First-principles data

We ran DFT-LDA on ordered ZrSe1.75S0.25 in Cm and found that its theoretical band gap is 0.34 eV. We ran r²SCAN on N1 Sc1 Zr3 in Pm-3m and found that its density of states within about 0.2 eV of the Fermi level is 0.894 states/eV per atom, its shear modulus (Hill average) is 64.67 GPa, its Young's modulus (Hill average) is 166.1 GPa, its elastic constant C11 is 192.0 GPa, its elastic constant C12 is 96.14 GPa and its elastic constant C44 is 79.05 GPa. We ran mBEEF on Ag1 Cu1 in Pmmn (fixed AuAg cell) and found that its density of states within about 0.2 eV of the Fermi level is 0.281 states/eV per atom and its mean Fermi velocity is 11.02 10⁵ m/s. When Cd1 Sn1 Zn1 in P6_3mc is calculated with AM05, the density of states within about 0.2 eV of the Fermi level is 0.376 states/eV per atom. In experiments on Na3Sb (hexagonal, Na3As type, P63/mmc), the band gap is 1.1 eV (n-type). When cubic Na3Sb in Fm-3m (-0.5% strain applied along the [001] axis) is calculated with HSE, the theoretical smallest direct gap is 1.089 eV, the energy relative to the unstrained cell is -0.213 meV/atom and the uniaxial stress, positive in tension is -0.052 GPa. When Ag1 Ba1 Bi1 Ca1 in F-43m is calculated with MACE-MPA-0 (machine-learned potential) (remark: without LO-TO splitting), the highest zone-center phonon frequency is 116 cm⁻¹. When Ag2 Ba1 Ga1 S4 in I-42m is calculated with WC (remark: doubtful: it includes the strain energy of another functional's geometry), the formation energy is -0.83 eV per atom. We ran GGA-PBEsol on Ba1 O3 Ta1 in Pm-3m and found that its resistivity at 300 K is 9.0 μΩ cm. We ran r²SCAN on Cu6 Hf1 Ni4 Zr1 in Immm and found that its density of states within about 0.4 eV of the Fermi level is 0.550 states/eV per atom, its highest zone-centre vibration of the computed cell is 366.8 cm⁻¹ and its energy of mixing from ZrNi2Cu3 and HfNi2Cu3 in the P6/mmm structure is 0.197 meV/atom. When S1 Zn1 in P3m1 (under +1.8% shear between [0001] and [1-100]) is calculated with r²SCAN, the mean distance to the nearest neighbour is 2.331 Å, the shortest distance from Zn to its first shell of neighbours is 2.329 Å and the longest distance from Zn to its first shell of neighbours is 2.338 Å. We ran HISS+SOC on Ru2CuAl3 in Cmmm and found that its theoretical band gap is 0.00 eV. When Pt1 Se4 Ti1 in P-3m1 is calculated with rVV10 (remark: without LO-TO splitting), the highest zone-center phonon frequency is 271 cm⁻¹.